Computed values

1. MgZnO2 (space group 26, Pmc2₁) with an Ce concentration of 6.6×10²⁰ cm⁻³ on Zn sites (3.12% of them), ordered alloy, periodic array of neutral dopants, at the undoped r2SCAN lattice, no spin-orbit coupling: LAK on r²SCAN geometries (remark: not checked against measurements) mean energy of the lowest majority-spin Ce f level in the conduction band (above the valence band edge) 3.06 eV, bottom of the lowest majority-spin Ce f level in the conduction band (above the valence band edge) 3.05 eV, top of the lowest majority-spin Ce f level in the conduction band (above the valence band edge) 3.06 eV, filling of the lowest majority-spin Ce f level in the conduction band 100 %, share on Ce of the lowest majority-spin Ce f level in the conduction band 99 %